With r2SCAN+rVV10, we obtain for C2Na2Pt in P-3m1 a formation energy from the elements of -0.09 eV per atom.

With DFT (r2SCAN), we obtain for CdCl3Tl in Pnma a formation energy from the elements of -1.33 eV per atom.

Calculations on CaFe2S4 in Pmna with DFT (r2SCAN) yield a formation energy from the elements of -1.04 eV per atom.

Calculations on Al2CuNaTe4 in I-42m with HSEsol yield a formation energy from the elements of -0.57 eV per atom.

Calculations on Ge3Zr5 in P63/mcm with DFT (r2SCAN) yield a formation energy from the elements of -0.87 eV per atom.

With DFT (r2SCAN), we obtain for Mg3NiSi2Y3 in P-62m a formation energy from the elements of -0.58 eV per atom.

Calculations on Cl2IO3Tm3 in C2/m with DFT (PBE) yield a formation energy from the elements of -2.98 eV per atom.

Calculations on Mg2Hf2Ta2O11 in C2/m (no spin) with DFT (PBE) yield a formation energy from the elements of -3.05 eV per atom.